Computed values

- AsCaMgSbSr in Cmc2$_1$, #36: HLE16 mean electronic dielectric constant ε$_∞$ 7.756, long-wavelength refractive index n$_∞$ averaged over polarisation directions 2.785
- CN$_3$Ta$_4$ in P-6m2, #187: PET-MAD-S 1.6 (machine-learned potential) average volume per atom 11 A^3/atom
- double perovskite Ba$_2$INaO$_6$ (110), d$_{slab}$ = 11.7 Å: MACE-MPA-0 (machine-learned potential) specific surface energy 0.9 J m-2
- Ge$_3$Sr$_2$Zn$_5$ in Cmm2, #35, Al$_\text{Zn}$ (next to 1 Ge and 4 Zn), 1 out of 15: r2SCAN+SOC (remark: doubtful) energy of substitution 0.0 eV
- rutile GeO$_2$ (100) in P4$_2$/mnm, #136, d$_{slab}$ = 6.6 Å: r2SCAN meta-GGA calculated bandgap 3.0 eV [experimental value: bulk GeO2 (rutile, P42/mnm): band gap 4.68 eV]
- Bi$_3$Mn$_2$, film, in (0001) orientation,, approximately 9 Å thick, with Re on the outermost Mn sites: r2SCAN meta-GGA (remark: doubtful) work function 3.9 eV
- CaMg$_8$Pt$_4$Sr$_2$Y in Cm, #8: PET-OMat-S (machine-learned potential) average volume per atom 24 A^3/atom
- FrHO in Cmc2$_1$, #36, S$_\text{O}$, dopant: S, 12.5%: HSE06 hybrid DFT calculated max. energy gap near E$_F$ 2.930 eV, calculated E$_{gap}$ (HOMO-LUMO) 2.930 eV
- RuTa$_3$W$_2$ (110) in P4/mmm, #123, d$_{slab}$ = 9.0 Å: GGA-PBEsol work function 4.8 eV
- TiTaMo4 in Cmmm, (100) surface, 6.7 Å film: GGA-PBEsol work function 4.7 eV
- CoGa$_2$ in P4/mmm, #123: BEEF-vdW electronic DOS in a window of about ±0.4 eV centered on the Fermi energy 0.552 states/eV per atom
- AuCuZn$_2$ (100) in Pmmn, #59, d$_{slab}$ = 11.0 Å: r2SCAN+D3(BJ)-ATM (remark: doubtful: it includes the strain energy of another functional's geometry) specific surface energy 1.2 J m-2
- AlCu$_4$, film, in (110) orientation,, roughly 12 Å in thickness, corresponding to a {210} face of the cubic parent: HSE06 hybrid DFT calculated bandgap 0.0 eV
- S$_2$SeY$_4$ (11-20) in R-3m, #166, d$_{slab}$ = 9.6 Å: HSE06 hybrid DFT work function 2.7 eV
- Nb$_7$Ti (100) in I4/mmm, #139, d$_{slab}$ = 4.6 Å: HSE06 hybrid DFT work function 4.4 eV
- AgPd$_2$Sn in P4/mmm, #123, Cd$_\text{Pd}$ (next to 8 Pd and 4 Sn), 1 out of 16: r2SCAN meta-GGA energy of substitution 0.5 eV
- AlBaFO$_4$Sr$_2$ in I4/mcm, #140, In$_\text{Sr}$, 1 out of 8: optB88-vdW total magnetic moment per cell 1 Bohr magnetons, highest spin moment of any atom 0.366 Bohr magnetons
- Pd2InSb in P-6m2, Si substituting for Sb, 1 in 8: GGA-PBEsol electronic DOS in a window of about ±0.4 eV centered on the Fermi energy 0.465 states/eV per atom
- AuOY (100) in P4/nmm, #129, d$_{slab}$ = 9.5 Å: HSE06 hybrid DFT electron affinity 3.4 eV
- Cd4Hg6Se4Te5S in Pm: sX-LDA (remark: doubtful: it includes the strain energy of another functional's geometry) ΔH$_{mix}$ relative to Cd$_2$Hg$_3$Se$_2$Te$_3$ (R3m) and Cd$_2$Hg$_3$Se$_2$S$_3$ (R3m) -3.956 meV/atom
- LaPtGe2 in P21/m, Al substituting for Ge (3-fold site), 1 in 16: PET-MAD-S 1.6 (machine-learned potential) energy of substitution 0.0 eV
- rutile-type O$_2$Si, neutral V$_\text{Si}$, supercell of 24 atoms, under oxygen-rich conditions: r2SCAN meta-GGA (remark: doubtful) E$_{form}$ 6.2 eV
- PdTiZr (001) in P4/nmm, #129, d$_{slab}$ = 10.5 Å: BEEF-vdW work function 4.2 eV
- chalcopyrite P$_2$SiZn in I-42d, #122, Na$_\text{Zn}$, 1 out of 8: HSE06 hybrid DFT (remark: doubtful: it includes the strain energy of another functional's geometry) energy of substitution 2.3 eV